Computed values

ZrN [Fm-3m], in compression along [110], other stresses relaxed; DFT-PBEsol; compressive Cauchy stress at a compressive strain of 12%: 57.1 GPa; compressive Cauchy stress at a compressive strain of 14%: 69.3 GPa; compressive Cauchy stress at a compressive strain of 16%: 81.8 GPa; compressive Cauchy stress at a compressive strain of 18%: 93.5 GPa; compressive Cauchy stress at a compressive strain of 20%: 104.3 GPa
germanium [Fd-3m, No. 227], Si substituting for Ge at an undissociated screw dislocation, Burgers vector 1/2⟨110⟩, line along ⟨110⟩, core structure: glide set, reconstructed with a double period, one defect per 16.1 Å of line; DFT-r2SCAN (remark: this method missed its lab check in Si; only the best place tried, as it's hardly bound or is repelled; the clean dislocation would itself be charged); segregation energy to the dislocation for charge state 0, sign chosen so that positive means attraction: 0.02 eV